We ran r2SCAN+rVV10 on Li2ZnGa in R-3m, #166 and found that its intermediate principal plasma energy normalized to the largest is 1. We ran r2SCAN+rVV10 on PbBi2Te2 in P-3m1, #164 (remark: only rough, in a semimetal) and found that its intermediate principal plasma energy normalized to the largest is 1. We ran DFT (PBEsol) on SnSbTe in P3m1, #156 (wavelength: 300, thickness: 10) (remark: only rough, in a semimetal) and found that its intermediate principal plasma energy normalized to the largest is 1. We ran DFT (r2SCAN) on NaZrS2 in R-3m, #166 and found that its intermediate principal plasma energy normalized to the largest is 1, its mean interband contribution to Im ε between 800 and 2500 nm is 0.2, its average C_abs/V of a small sphere in water (λ = 700–1350 nm) is 24.5 μm² per μm³ and its average C_abs/V of a small sphere in water (λ = 400–700 nm) is 5.9 μm² per μm³. When BeAs in F-43m, #216 is calculated with r2SCAN+rVV10, the intermediate principal plasma energy normalized to the largest is 1. We ran DFT (r2SCAN) on K9Ca3Rh4Si4 in P4/mmm, #123 and found that its intermediate principal plasma energy normalized to the largest is 1, its mean interband contribution to Im ε between 800 and 2500 nm is 10.6, its average C_abs/V of a small sphere in water (λ = 700–1350 nm) is 17.1 μm² per μm³ and its average C_abs/V of a small sphere in water (λ = 400–700 nm) is 58.2 μm² per μm³. When Li15Cu8Sn6 in R-3m is calculated with DFT (r2SCAN), the intermediate principal plasma energy normalized to the largest is 1 and the CIELAB a* − b* is -42. When Li2MgPb3 in P-3m1 is calculated with DFT (r2SCAN), the intermediate principal plasma energy normalized to the largest is 0.99. We ran DFT (r2SCAN) on Na2Sr2Hg in P4/nmm, #129 and found that its intermediate principal plasma energy normalized to the largest is 0.85. When HgI4 in C2/c is calculated with r2SCAN+rVV10, the intermediate principal plasma energy normalized to the largest is 0.58. We ran r2SCAN+rVV10 on Li3Lu2Te4 in R-3m, #166 and found that its intermediate principal plasma energy normalized to the largest is 1. We ran r2SCAN+rVV10 on Sc2SbO2 in I4/mmm, #139 and found that its intermediate principal plasma energy normalized to the largest is 1. When NaCaTa2N4 in R-3m, #166 is calculated with r2SCAN+rVV10, the intermediate principal plasma energy normalized to the largest is 1. When BaN6 in P63/m, #176 is calculated with DFT (r2SCAN), the intermediate principal plasma energy normalized to the largest is 0.77. We ran DFT (r2SCAN) on RbKSn4 in Cm, #8 (remark: only rough, in a semimetal) and found that its intermediate principal plasma energy normalized to the largest is 0.75. We ran r2SCAN+rVV10 on Hg4TaCl6 in Cmcm, #63 and found that its intermediate principal plasma energy normalized to the largest is 0.33. We ran DFT (r2SCAN) on cubic BaNbO3 and found that its intermediate principal plasma energy normalized to the largest is 1 and its CIELAB a* − b* is 35. When Li2MgSn3 in P-3m1 is calculated with DFT (r2SCAN), the intermediate principal plasma energy normalized to the largest is 0.94. We ran DFT (r2SCAN) on MgPtCd2 in Fm-3m, #225 and found that its intermediate principal plasma energy normalized to the largest is 1. We ran DFT (r2SCAN) on NaCuSb in F-43m, #216 and found that its intermediate principal plasma energy normalized to the largest is 1. We ran DFT (PBEsol) on WBeB in P63/mmc, #194 (wavelength: 633, thickness: 10) and found that its intermediate principal plasma energy normalized to the largest is 0.92, its reflectivity R(λ = 633 nm) is 60 %, its plasmonic FOM (−Re ε/Im ε) at 633 nm is 0.08, its CIELAB lightness is 81, its color coordinate a* is -4 and its CIELAB b* is 12. When BaCaCu2Si2 in P-3m1, #164 is calculated with DFT (r2SCAN), the intermediate principal plasma energy normalized to the largest is 1. We ran DFT (r2SCAN) on Li4Au2InSn in P-4m2, #115 and found that its intermediate principal plasma energy normalized to the largest is 1. We ran DFT (r2SCAN) on MgCuGe in P4/nmm, #129 and found that its intermediate principal plasma energy normalized to the largest is 1.